Crystal & Space group & Case & Theory & Remark & Surface energy per unit area [J m⁻²] \\
\hline
V2GaC & P63/mmc & (10-10) surface, 7.5 Å film & r²SCAN+SOC & doubtful: it includes the strain energy of another functional's geometry & 3.1 \\
KScS$_2$(11-20) & R-3m & 3.8 Å thick film & HISS & doubtful: it includes the strain energy of another functional's geometry & 0.4 \\
GaAsO$_4$(110) & C222$_1$ & 10.0 Å thick film & PBEsol+D3(BJ) & doubtful: it includes the strain energy of another functional's geometry & 0.5 \\
Ti$_4$VN$_4$(001) & I4/m & 8.4 Å thick film & TM & doubtful: it includes the strain energy of another functional's geometry & 1.9 \\
Nb$_3$N$_2$(10-11) & R-3c & 6.5 Å thick film & HISS & doubtful: it includes the strain energy of another functional's geometry & 2.6 \\
CaTl$_2$Br$_4$(100) & C2/m & 6.1 Å thick film & DFT-LDA & doubtful: it includes the strain energy of another functional's geometry & 0.1 \\
TiCu3 & Pmmn & (100) surface, 6.4 Å film & GGA-PBEsol & - & 2.0 \\
RbICl(100) & P-1 & 9.1 Å thick film & DFT-LDA & doubtful: it includes the strain energy of another functional's geometry & 0.2 \\
CoNiSn4 & R-3m & (11-20) surface, 8.7 Å film & PET-OMat-S (machine-learned potential) & - & 0.7 \\
Ba3Mg2Zn & P4/mmm & (110) surface, 11.6 Å film & GGA-PBEsol & - & 0.5 \\
Na$_2$AuCoO$_4$(010) & Amm2 & 5.4 Å thick film & PBEsol+U & not the ground state; doubtful: it includes the strain energy of another functional's geometry & 0.0 \\
RhAuIn$_4$(101) & P4/mmm & 14.8 Å thick film & BLYP & doubtful: it includes the strain energy of another functional's geometry & 0.4 \\
RhPt3 & Pm-3m & (111) surface, 6.7 Å film & r²SCAN & - & 1.9 \\
MgAg$_2$Cu(100) & I4/mmm & 4.0 Å thick film & HSE & doubtful: it includes the strain energy of another functional's geometry & 1.0 \\
Fe3Si & P63/mmc & (0001) surface, 6.1 Å film & r²SCAN+SOC & doubtful: it includes the strain energy of another functional's geometry & 1.8 \\
beta1-Ni$_3$Si(311) & - & 4.2 Å thick film & PET-OMat-S (machine-learned potential) & - & 2.1 \\
Ba$_2$MgF$_6$(100) & I4/mmm & 8.0 Å thick film & r²SCAN & - & 0.6 \\
Sr2Pd2Ga & C2/c & (010) surface, 11.9 Å film & MACE-MPA-0 (machine-learned potential) & - & 0.7 \\
Sr$_4$RhAg(001) & C2/c & 11.5 Å thick film & GGA-PBEsol & - & 0.6 \\
SrCuCrAs$_2$(100) & I-4m2 & 8.0 Å thick film & r²SCAN+rVV10 & doubtful: it includes the strain energy of another functional's geometry & 1.0 \\
TlAsSe3(1 0 0) slab & P21 & thickness t = 14.3 Å & HSE & doubtful: it includes the strain energy of another functional's geometry & 0.2 \\
BaScAgS2Se & Cmcm & (110) surface, 11.5 Å film & r²SCAN+rVV10 & - & 0.6 \\
TlHClBr & Cm & (010) surface, 10.0 Å film & HISS & doubtful: it includes the strain energy of another functional's geometry & 0.1 \\
C14 NbCr$_2$(10-10) & - & 8.4 Å thick film & GGA-PBEsol & - & 3.2 \\